crystal	space group	theory	surface energy γ [J m⁻²]
Mn3C2(11-23)	R-3c, no. 167	DFT-r2SCAN	1.88
Sc4AuCd3(1 0 2)	P4/mmm, no. 123	DFT-r2SCAN	1.37
A15 Nb3Ge(2 1 1)	Pm-3n, no. 223	DFT-r2SCAN	1.99
SrS3(0 1 0)	Aea2, no. 41	DFT-r2SCAN	0.32
zinc-blende CdS(1 1 0)	F-43m, no. 216	DFT-r2SCAN	0.46
Hf7SiO16(1 0 1)	P1, no. 1	DFT-r2SCAN	1.26
Ca2H3Cl(10-12)	P-3m1, no. 164	DFT-r2SCAN	0.51
BaCaTe4(1 0 0)	P4/nbm, no. 125	DFT-r2SCAN	0.41
HfZr4C4(1 0 1)	C2/m, no. 12	DFT-r2SCAN	1.93
FeTiSbO6(1 1 0)	P4_2nm, no. 102	r2SCAN+U	0.99
Pd5Au2Sn(1 1 2)	I4/mmm, no. 139	DFT-r2SCAN	1.45
In4GeSb2Te(2 1 1)	I-42m, no. 121	DFT-r2SCAN	0.51
CdZn4Se4S(0 1 0)	Imm2, no. 44	DFT-r2SCAN	0.40
GeI2Cl2(1 0 -1)	C2/c, no. 15	r2SCAN+rVV10	0.11
BeZnSi2P4(2 1 1)	I-4, no. 82	r2SCAN+rVV10	1.31
MnFe2Ga3(1 0 1)	C2/m, no. 12	DFT-r2SCAN	1.47